Crystal	Space group	System	Method	Remark	Result
β-silicon nitride	-	C_N-V_N pair, N sites with 3 Si ligands, mean bond length 1.73 Å, and 3 Si ligands, mean bond length 1.74 Å, net spin moment 1 μB when the charge is +1 and 0 μB when it is 0, metastable geometry at charge +1	HISS	one charge is never the lowest (negative U); one vibration describes it poorly; such values missed their lab check	mean number of phonons emitted (Huang–Rhys factor) on relaxing in charge state +1 from the charge 0 geometry 35; effective vibrational energy ħΩ of the charge +1 state along the +1/0 configuration coordinate 27 meV; mean number of phonons emitted (Huang–Rhys factor) on relaxing in charge state 0 from the charge +1 geometry 40; effective vibrational energy ħΩ of the charge 0 state along the +1/0 configuration coordinate 30 meV; emission bandwidth at 0 K for electron capture by a center of charge +1 0.44 eV
alpha-quartz SiO2	P3221	vacancy of Si next to interstitial H, net spin 0 μB at charge -1 and 1 μB at charge -2	HISS	a lower electronic state was found; one charge is never the lowest (negative U); one vibration describes it poorly; such values missed their lab check	mean number of phonons emitted (Huang–Rhys factor) on relaxing in charge state -1 from the charge -2 geometry 71; effective vibrational energy ħΩ of the charge -1 state along the -1/-2 configuration coordinate 51 meV; effective vibrational energy ħΩ of the charge -2 state along the -1/-2 configuration coordinate 31 meV
wurtzite aluminum nitride	P63mc, #186	As_Al, M_tot = 1 μ_B at q = +1, M_tot = 0 μ_B at q = 0	DD-r2SCAN	one charge is never the lowest (negative U); one vibration describes it poorly; such values missed their lab check	mean number of phonons emitted (Huang–Rhys factor) on relaxing in charge state +1 from the charge 0 geometry 28; effective vibrational energy ħΩ of the charge +1 state along the +1/0 configuration coordinate 49 meV; mean number of phonons emitted (Huang–Rhys factor) on relaxing in charge state 0 from the charge +1 geometry 28; effective vibrational energy ħΩ of the charge 0 state along the +1/0 configuration coordinate 50 meV; emission bandwidth at 0 K for electron capture by a center of charge +1 0.38 eV; luminescence band width at 0 K for capture of a hole by the defect with charge 0 0.52 eV
zinc-blende GaAs	F-43m	Be on Ga's site next to a vacancy of As, net spin 1 μB at charge -1 and 0 μB at charge -2	DD-r2SCAN	one charge is never the lowest (negative U); the pair isn't bound at some charges; one vibration describes it poorly; such values missed their lab check	mean number of phonons emitted (Huang–Rhys factor) on relaxing in charge state -1 from the charge -2 geometry 45; effective vibrational energy ħΩ of the charge -1 state along the -1/-2 configuration coordinate 9 meV; mean number of phonons emitted (Huang–Rhys factor) on relaxing in charge state -2 from the charge -1 geometry 38; effective vibrational energy ħΩ of the charge -2 state along the -1/-2 configuration coordinate 13 meV; luminescence band width at 0 K for capture of a hole by the defect with charge -2 0.12 eV
ordered Hf0.5Zr0.5O2	Pc, #7	C_O-H_i pair, O position, neighbour shell 1 Hf + 2 Zr averaging 2.11 Å, spin moment 0 μB at q = +1, 1 μB at q = 0	HSE06	a lower electronic state was found; one charge is never the lowest (negative U); one vibration describes it poorly; such values missed their lab check	mean number of phonons emitted (Huang–Rhys factor) on relaxing in charge state +1 from the charge 0 geometry 38; effective vibrational energy ħΩ of the charge +1 state along the +1/0 configuration coordinate 67 meV; effective vibrational energy ħΩ of the charge 0 state along the +1/0 configuration coordinate 37 meV
sapphire (alumina)	-	Zn_Al-H_i pair, spin magnetic moments of 0 and 1 μB in charge states 0 and -1, respectively, metastable in charge state -1	HSE06	one charge is never the lowest (negative U); one vibration describes it poorly; from an extrapolated curve; such values missed their lab check	mean number of phonons emitted (Huang–Rhys factor) on relaxing in charge state -1 from the charge 0 geometry 67
3C-silicon carbide	F-43m, #216	F_C, M_tot = 1 μ_B at q = +2, M_tot = 0 μ_B at q = +1	HISS	one vibration describes it poorly; such values missed their lab check	mean number of phonons emitted (Huang–Rhys factor) on relaxing in charge state +2 from the charge +1 geometry 41; effective vibrational energy ħΩ of the charge +2 state along the +2/+1 configuration coordinate 28 meV; mean number of phonons emitted (Huang–Rhys factor) on relaxing in charge state +1 from the charge +2 geometry 15; effective vibrational energy ħΩ of the charge +1 state along the +2/+1 configuration coordinate 37 meV